DFT results

- PtLaBa (space group P-3m1, No. 164): r2SCAN+rVV10 barium 5p occupation number per atom 5.9, barium 5p band centre (filled states only, Fermi level at zero) -14.51 eV, lanthanum 5d occupation number per atom 2.3, lanthanum 5d band centre (filled states only, Fermi level at zero) -2.33 eV, lanthanum 4f occupation number per atom 0.2, lanthanum 4f band centre (filled states only, Fermi level at zero) -3.04 eV
- Chevrel phase Mo₆ErS₈: r2SCAN meta-GGA erbium 5d occupation number per atom 1.7, molybdenum 4d occupation number per atom 5.2, molybdenum 4d band centre (filled states only, Fermi level at zero) -2.65 eV, sulfur 3p occupation number per atom 4.5, sulfur 3p band centre (filled states only, Fermi level at zero) -3.96 eV
- C₁₇H₂₁NO (space group P-1, No. 2): r2SCAN+rVV10 nitrogen 2p occupation number per atom 3.3, occupied N 2p band center relative to the valence band maximum -5.80 eV
- InZn₄Sr₂Ge₃ (space group P-4m2, No. 115): r2SCAN meta-GGA zinc 3d occupation number per atom 10, zinc 3d band centre (filled states only, Fermi level at zero) -7.75 eV, indium 5s occupation number per atom 1.5, indium 5s band centre (filled states only, Fermi level at zero) -5.58 eV, indium 5p occupation number per atom 2.7, indium 5p band centre (filled states only, Fermi level at zero) -3.10 eV
- AlNi₃Ca₂Si₄ (space group P-4m2, No. 115): r2SCAN meta-GGA nickel 3d occupation number per atom 8.9, nickel 3d band centre (filled states only, Fermi level at zero) -2.24 eV, aluminum 3p occupation number per atom 2.4, aluminum 3p band centre (filled states only, Fermi level at zero) -4.39 eV, silicon 3p occupation number per atom 3.3, silicon 3p band centre (filled states only, Fermi level at zero) -3.34 eV
- EuAu2 (space group Imma): r2SCAN meta-GGA europium 5d occupation number per atom 1.6, europium 5d band centre (filled states only, Fermi level at zero) -3.31 eV, europium 4f occupation number per atom 6.9, europium 4f band centre (filled states only, Fermi level at zero) -0.37 eV, gold 5d occupation number per atom 9.7, gold 5d band centre (filled states only, Fermi level at zero) -4.57 eV
- NaCs₂AsO₄ (space group P2₁/m, No. 11): r2SCAN meta-GGA cesium 5p occupation number per atom 5.9, occupied Cs 5p band center relative to the valence band maximum -6.68 eV, arsenic 4s occupation number per atom 0.5, occupied As 4s band center relative to the valence band maximum -7.32 eV, arsenic 4p occupation number per atom 1.2, occupied As 4p band center relative to the valence band maximum -3.67 eV
- Fe₅O₃F₇ (space group C2, No. 5): r2SCAN+U iron 3d occupation number per atom 5.8, occupied Fe 3d band center relative to the valence band maximum -5.62 eV, oxygen 2p occupation number per atom 5.2, occupied O 2p band center relative to the valence band maximum -3.67 eV, fluorine 2p occupation number per atom 5.7, occupied F 2p band center relative to the valence band maximum -5.86 eV
- Ca2Pd5Au2In (space group P4/mbm): r2SCAN meta-GGA palladium 4d occupation number per atom 9.5, palladium 4d band centre (filled states only, Fermi level at zero) -2.48 eV, gold 5d occupation number per atom 9.7, gold 5d band centre (filled states only, Fermi level at zero) -4.79 eV, indium 5s occupation number per atom 1.3, indium 5s band centre (filled states only, Fermi level at zero) -5.75 eV
- Ti₂GeO₆ (space group P4₂/mnm, No. 136): r2SCAN meta-GGA oxygen 2p occupation number per atom 4.9, occupied O 2p band center relative to the valence band maximum -2.99 eV
- SnPd₆SbTe (space group I4mm, No. 107): r2SCAN meta-GGA palladium 4d occupation number per atom 9.3, palladium 4d band centre (filled states only, Fermi level at zero) -3.10 eV, tin 5s occupation number per atom 1.4, tin 5s band centre (filled states only, Fermi level at zero) -7.99 eV, tin 5p occupation number per atom 2.5, tin 5p band centre (filled states only, Fermi level at zero) -4.33 eV
- Sn₃Au₄Ba₂Sb (space group P-4m2, No. 115): r2SCAN meta-GGA barium 5p occupation number per atom 6.0, barium 5p band centre (filled states only, Fermi level at zero) -13.74 eV, gold 5d occupation number per atom 9.7, gold 5d band centre (filled states only, Fermi level at zero) -4.80 eV, tin 5s occupation number per atom 1.7, tin 5s band centre (filled states only, Fermi level at zero) -7.26 eV
- NaLi(NO3)2 (space group C2/c): r2SCAN meta-GGA nitrogen 2p occupation number per atom 1.8, occupied N 2p band center relative to the valence band maximum -7.72 eV, oxygen 2p occupation number per atom 4.5, occupied O 2p band center relative to the valence band maximum -3.08 eV
- Tl2Sr2US6 (space group C2/m): r2SCAN+rVV10 thallium 6s occupation number per atom 1.9, occupied Tl 6s band center relative to the valence band maximum -3.58 eV, thallium 6p occupation number per atom 0.9, uranium 6d occupation number per atom 3.0, uranium 5f occupation number per atom 2.7, occupied U 5f band center relative to the valence band maximum -0.97 eV
- PtIn5 (space group P21/m): r2SCAN meta-GGA platinum 5d occupation number per atom 9.0, platinum 5d band centre (filled states only, Fermi level at zero) -3.61 eV, indium 5s occupation number per atom 1.2, indium 5s band centre (filled states only, Fermi level at zero) -5.26 eV, indium 5p occupation number per atom 1.9, indium 5p band centre (filled states only, Fermi level at zero) -3.65 eV
- CdAcSi (space group Imma, No. 74): r2SCAN meta-GGA actinium 6d occupation number per atom 2.6, actinium 6d band centre (filled states only, Fermi level at zero) -2.29 eV, actinium 5f occupation number per atom 0.4, actinium 5f band centre (filled states only, Fermi level at zero) -2.84 eV, cadmium 4d occupation number per atom 9.9, cadmium 4d band centre (filled states only, Fermi level at zero) -9.21 eV